DFT results

Calculations on the gas-phase dissociation AsO2Cl⁻ → AsOCl⁻ + O with ωB97M-V//ωB97X-D3(BJ) (remark: not checked against measurements) yield an energy of dissociation at 0 K of 4.00 eV. With ωB97M-V//ωB97X-D3(BJ), we obtain for the gas-phase dissociation GeH3(NHMe)⁺ → GeH2(NHMe) + H⁺ (remark: not checked against measurements) an energy of dissociation at 0 K of 8.58 eV. With ωB97M-V//ωB97X-D3(BJ), we obtain for the gas-phase unimolecular decomposition of the TaF3(OH) cation to TaF2(OH) + F⁺ (remark: not checked against measurements) an energy of dissociation at 0 K of 16.09 eV. Calculations on the fragmentation of gaseous InBr2I⁺ to InBrI⁺ and a neutral Br atom with ωB97M-V//ωB97X-D3(BJ) (remark: not checked against measurements) yield an energy of dissociation at 0 K of 0.97 eV. With ωB97M-V//ωB97X-D3(BJ), we obtain for the gas-phase dissociation c-C3F6⁺ (rearranged) → C3F5⁺ (SMILES F[C]1C(F)(F)C1(F)F) (rearranged) + F (parent molecule: hexafluorocyclopropane) (remark: not checked against measurements) an energy of dissociation at 0 K of 1.48 eV. Calculations on the H⁻ + Ge(NH2) dissociation channel of isolated GeH(NH2)⁻ with ωB97M-V//ωB97X-D3(BJ) (remark: not checked against measurements) yield an energy of dissociation at 0 K of 2.26 eV. Calculations on the gas-phase dissociation WO2(NEtMe)2⁻ → WO2(NEtMe)⁻ + NEtMe with ωB97M-V//ωB97X-D3(BJ) (remark: not checked against measurements) yield an energy of dissociation at 0 K of 2.60 eV. Calculations on the gas-phase reaction Pb(OH)⁻ → Pb⁻ + OH with ωB97M-V//ωB97X-D3(BJ) (remark: not checked against measurements) yield an energy of dissociation at 0 K of 3.14 eV. Calculations on the gas-phase dissociation SbH2(NHMe)⁺ → SbH(NHMe) + H⁺ with ωB97M-V//ωB97X-D3(BJ) (remark: not checked against measurements) yield an energy of dissociation at 0 K of 8.05 eV. With ωB97M-V//ωB97X-D3(BJ), we obtain for the gas-phase dissociation ZnEt(NHMe)⁺ → ZnEt + NHMe⁺ (rearranged) (remark: not checked against measurements) an energy of dissociation at 0 K of 1.35 eV. With ωB97M-V//ωB97X-D3(BJ), we obtain for the gas-phase dissociation ZrF4(NHMe2)⁻ → ZrF3(NHMe2)⁻ + F (remark: not checked against measurements; the ion is at best metastable; a dipole-bound anion wouldn't show in this basis) an energy of dissociation at 0 K of 6.29 eV. With ωB97M-V//ωB97X-D3(BJ), we obtain for the gas-phase dissociation AlMe(NMe2)2⁻ → AlMe(NMe2)⁻ + NMe2 (remark: not checked against measurements; the ion is at best metastable) an energy of dissociation at 0 K of 2.58 eV. With ωB97M-V//ωB97X-D3(BJ), we obtain for the gas-phase fragmentation pathway [AsF]⁻ → [F]⁻ + As (remark: not checked against measurements) an energy of dissociation at 0 K of 1.92 eV. With ωB97M-V//ωB97X-D3(BJ), we obtain for the gas-phase unimolecular decomposition of the PO2Br cation to PO2 + Br⁺ (remark: not checked against measurements) an energy of dissociation at 0 K of 2.70 eV. Calculations on the gas-phase dissociation MoCl3(OiPr)⁺ → MoCl2(OiPr)⁺ + Cl with ωB97M-V//ωB97X-D3(BJ) (remark: not checked against measurements) yield an energy of dissociation at 0 K of 3.20 eV. Calculations on the gas-phase unimolecular decomposition of the IrO2(OH) cation to IrO(OH) + O⁺ with ωB97M-V//ωB97X-D3(BJ) (remark: not checked against measurements; the double hybrid and the other functionals disagree) yield an energy of dissociation at 0 K of 7.72 eV. Calculations on bond cleavage in isolated ZrCl3(OAc)⁻ giving ZrCl3 + OAc⁻ with ωB97M-V//ωB97X-D3(BJ) (remark: not checked against measurements) yield an energy of dissociation at 0 K of 3.48 eV. With ωB97M-V//ωB97X-D3(BJ), we obtain for the gas-phase dissociation SiEt⁺ → Si + C2H5⁺ (remark: not checked against measurements) an energy of dissociation at 0 K of 4.26 eV. Calculations on the gas-phase dissociation B(NH2)2⁺ → B(NH2) + NH2⁺ with ωB97M-V//ωB97X-D3(BJ) (remark: not checked against measurements) yield an energy of dissociation at 0 K of 9.27 eV. With ωB97M-V//ωB97X-D3(BJ), we obtain for the gas-phase dissociation ZnEt(NHMe)⁺ → Zn(NHMe) + C2H5⁺ (remark: not checked against measurements) an energy of dissociation at 0 K of 3.21 eV. With ωB97M-V//ωB97X-D3(BJ), we obtain for the gas-phase dissociation Zn(OH)(iPr-amd)⁺ → Zn(iPr-amd)⁺ + OH (iPr-amd: N,N'-diisopropylacetamidinato) (remark: not checked against measurements) an energy of dissociation at 0 K of 3.22 eV. Calculations on the gas-phase dissociation V(NEtMe)⁻ → V⁻ + NEtMe with ωB97M-V//ωB97X-D3(BJ) (remark: not checked against measurements) yield an energy of dissociation at 0 K of 2.95 eV. Calculations on loss of neutral CF3 from Zn(CF3)2⁻ to form Zn(CF3)⁻ in the gas phase with ωB97M-V//ωB97X-D3(BJ) (remark: not checked against measurements) yield an energy of dissociation at 0 K of 2.34 eV. With ωB97M-V//ωB97X-D3(BJ), we obtain for the gas-phase dissociation CaMe⁺ → Ca⁺ + CH3 (remark: not checked against measurements) an energy of dissociation at 0 K of 2.16 eV.